Simulation summary

[HSE06] hafnon (hafnium(IV) silicate), (P_Si + Y_Hf) complex, charge +1, spin 1/2, about Cs symmetry, nucleus: O with 1 Si at 1.60 Å and 2 Hf at 2.13 to 2.29 Å, 2.67 Å from the atom with the most spin, mean of 2 alike: principal component of A(¹⁷O) with the smallest absolute value = 6.71 MHz, ¹⁷O A-tensor eigenvalue of intermediate magnitude = 6.96 MHz, largest-magnitude principal value of the ¹⁷O hyperfine tensor = -22.9 MHz, core contribution to the ¹⁷O Fermi contact term = 8.14 MHz
[HSE06] monoclinic ZrO2 [P21/c], Hf on Zr's site next to Y on Zr's site, charge +1, spin 1, about C1 symmetry, nucleus: O with 2 Zr at 2.12 to 2.14 Å, 1 O at 2.26 Å and 1 Y at 2.26 Å, 2.65 Å from the atom with the most spin: principal component of A(¹⁷O) with the smallest absolute value = 4.56 MHz, ¹⁷O A-tensor eigenvalue of intermediate magnitude = 5.65 MHz, largest-magnitude principal value of the ¹⁷O hyperfine tensor = -109 MHz, core contribution to the ¹⁷O Fermi contact term = 32.6 MHz